According to r2SCAN on HSE06 geometries, interstitial Si in 3C-SiC (space group F-43m) (3C polytype, charge +2, spin 1, about C3v symmetry) (remark: such values missed their lab check; the ground state is unsure; the cell is far too small for this state; not corrected for spin contamination; values under 150 MHz may be the supercell's) has a ZFS parameter D (spin-spin only) of 11 MHz and an absolute value of the rhombic ZFS parameter E (spin-spin part) of 0.00 MHz.
At the HSE06 level, the point defect Zn_C in diamond (carbon) (net charge +1, spin state S = 3/2, defect symmetry ~Td) (remark: such values missed their lab check; not corrected for spin contamination; values under 150 MHz may be the supercell's) shows a ZFS parameter D (spin-spin only) of 0.00 MHz and an absolute value of the rhombic ZFS parameter E (spin-spin part) of 0.00 MHz.